According to rev-vdW-DF2, TaSeTe in P6̄m2 has a V/N of 24.4 Å³/atom.
According to r²SCAN+rVV10, InB₂N₃ in C2/m has a V/N of 10.4 Å³/atom.